Relaxed structures from a DFT study of Li on Ga's site next to Sc on Ga's site in GaN (P63mc)

They can include metastable forms, forms that only their symmetry keeps from distorting, and reference structures, such as a clean host or a free molecule. Many lattices were held, and may come from another functional. Learned potentials proposed many of the starting structures, and made any amorphous part.

A supercell with the defect (76 Ga, 1 Li, 78 N and 1 Sc atoms, charge -2), relaxed in r2SCAN:
156
Lattice="11.1438 -2.7574 5.1846 -1.592 -8.2721 10.3692 6.3679 -5.5148 -10.3692" pbc="T T T"
N 7.955 -6.583 -8.457
Ga 6.347 -7.382 -7.787
N 6.36 -7.358 -5.827
N 9.545 -7.359 -5.826
N 12.711 -7.349 -5.823
N 4.752 -4.605 -5.811
Ga 6.367 -9.193 -5.18
Ga 4.772 -6.435 -5.182
Ga 7.953 -6.434 -5.183
Ga 11.136 -6.434 -5.189
N 6.374 -9.193 -3.243
N 9.556 -9.191 -3.235
N 12.732 -9.193 -3.233
N 15.911 -9.197 -3.228
N 4.777 -6.44 -3.227
N 7.952 -6.442 -3.226
N 11.127 -6.432 -3.232
N 3.182 -3.677 -3.23
N 6.359 -3.674 -3.236
Ga 7.956 -10.108 -2.593
Ga 11.144 -10.111 -2.592
Ga 14.329 -10.109 -2.597
Ga 6.364 -7.367 -2.58
Ga 9.542 -7.354 -2.591
Ga 12.721 -7.351 -2.598
Ga 15.902 -7.331 -2.612
Ga 4.776 -4.599 -2.596
Ga 7.953 -4.596 -2.608
Ga 4.782 -10.115 -2.542
N 4.779 -10.023 -0.66
N 6.451 -12.912 -0.605
N 7.974 -10.094 -0.65
N 11.15 -10.108 -0.638
N 14.325 -10.115 -0.641
N 12.729 -7.353 -0.64
N 3.169 -7.337 -0.634
N 6.386 -7.341 -0.631
N 9.557 -7.346 -0.639
N 4.785 -4.607 -0.64
N 7.966 -4.589 -0.649
N 11.148 -4.592 -0.641
N 3.208 -1.872 -0.645
Ga 11.163 -11.95 0.003
Ga 14.336 -11.953 0.003
Li 4.747 -11.932 -0.016
Ga 7.977 -11.947 -0.029
Ga 3.215 -9.212 -0.005
Ga 6.343 -9.216 -0.007
Ga 9.552 -9.187 0
Ga 12.741 -9.189 0.002
Ga 4.779 -6.45 -0.004
Ga 7.962 -6.427 0
Ga 11.145 -6.43 0.001
Ga 14.323 -6.434 0
Ga 3.194 -3.691 -0.001
Ga 6.372 -3.68 -0.002
Ga 1.596 -0.93 -0.029
N 8.089 -11.873 1.913
N 14.337 -11.949 1.943
N 9.554 -3.677 1.939
N 9.551 -14.706 1.952
N 4.677 -11.894 2.021
N 11.182 -11.944 1.954
N 3.16 -9.161 1.957
N 6.373 -9.188 1.959
N 9.575 -9.161 1.953
N 12.744 -9.187 1.954
N 1.581 -6.429 1.955
N 4.78 -6.442 1.954
N 7.964 -6.426 1.955
N 11.152 -6.426 1.951
N 3.2 -3.711 1.953
N 6.374 -3.676 1.952
Sc 6.346 -12.855 2.473
Ga 9.586 -12.857 2.586
Ga 12.761 -12.871 2.601
Ga 4.748 -10.109 2.574
Ga 7.98 -10.083 2.582
Ga 11.151 -10.108 2.59
Ga 14.332 -10.121 2.602
Ga 6.373 -7.36 2.588
Ga 12.737 -7.35 2.597
Ga 3.175 -7.346 2.592
Ga 9.559 -7.335 2.593
Ga 1.588 -4.596 2.591
Ga 4.79 -4.609 2.592
Ga 7.972 -4.587 2.602
Ga 11.142 -4.584 2.591
Ga 3.19 -1.871 2.585
Ga 6.376 -1.832 2.596
N 14.251 -15.667 4.522
N 9.555 -12.865 4.545
N 12.735 -12.866 4.549
N 1.588 -10.107 4.547
N 7.96 -10.107 4.545
N 11.14 -10.11 4.545
N 6.366 -7.356 4.545
N 9.55 -7.356 4.546
N 12.731 -7.35 4.549
N 3.178 -7.344 4.548
N 1.592 -4.596 4.543
N 4.779 -4.598 4.546
N 11.133 -4.608 4.535
N 6.369 -12.871 4.596
N 4.769 -10.09 4.559
N 7.953 -4.615 4.551
Ga 12.764 -14.722 5.178
Ga 7.958 -11.951 5.184
Ga 11.154 -11.955 5.184
Ga 4.765 -11.946 5.158
Ga 3.181 -9.186 5.186
Ga 6.363 -9.193 5.181
Ga 9.55 -9.194 5.185
Ga 12.732 -9.189 5.186
Ga 1.584 -6.433 5.196
Ga 4.777 -6.436 5.183
Ga 7.957 -6.436 5.184
Ga 11.139 -6.428 5.185
Ga 3.186 -3.679 5.182
Ga 6.376 -3.671 5.178
Ga 9.555 -3.639 5.176
N 12.694 -14.702 7.14
N 7.961 -11.947 7.143
N 11.137 -11.946 7.138
N 3.181 -9.188 7.138
N 6.368 -9.193 7.139
N 9.546 -9.2 7.136
N 11.126 -6.464 7.137
N 1.591 -6.432 7.141
N 4.778 -6.434 7.134
N 7.956 -6.44 7.139
Ga 9.55 -12.866 7.776
Ga 12.736 -12.869 7.77
Ga 1.59 -10.108 7.78
Ga 4.771 -10.112 7.774
Ga 7.958 -10.113 7.78
Ga 11.14 -10.112 7.779
Ga 6.367 -7.356 7.777
Ga 9.542 -7.367 7.78
Ga 3.182 -7.35 7.779
Ga -0.006 -7.346 7.859
N 4.782 -10.113 9.728
N 7.965 -10.106 9.729
N 11.142 -10.109 9.729
N 3.229 -7.356 9.722
N 6.383 -7.354 9.724
N 9.555 -7.36 9.729
Ga 7.962 -11.944 10.368
Ga 11.145 -11.943 10.382
Ga 3.183 -9.19 10.364
Ga 6.371 -9.191 10.372
Ga 9.554 -9.194 10.396
N 11.145 -11.943 12.326
N 6.369 -9.187 12.312
N 9.558 -9.194 12.332
Ga 7.965 -10.107 13.009
